1. zinc-blende ZnSe, Al_{Zn} defect, 1 out of 16: DFT-LDA calculated largest energy gap near the Fermi level 1.045 eV, calculated ε(lowest unoccupied) − ε(highest occupied) 0.000 eV [experiment: undoped ZnSe (F-43m): band gap 2.8 eV (0 K)]
2. Ba₂SrHf₂TiO₉ (Cmmm, No. 65): DFT (PBE) (remark: doubtful: the cell and its end members may not have kept one structure) alloy formation enthalpy from the Cmmm parent compounds Ba₂SrTi₃O₉ and Ba₂SrHf₃O₉ 5.453 meV per atom
3. Li₂CuSb (F-43m, No. 216), neutral V_{Li} defect (next to 4 Li and 4 Sb), 32-atom supercell: DFT (PBEsol) mean outward relaxation of the nearest neighbours around the defect -0.167 Å, maximum host-atom displacement Δr_max 0.302 Å
4. InAlN₂ (P3m1, No. 156), (11-20) face, 9.9 Å thick: PBE+D3 VBM depth below vacuum 5.32 eV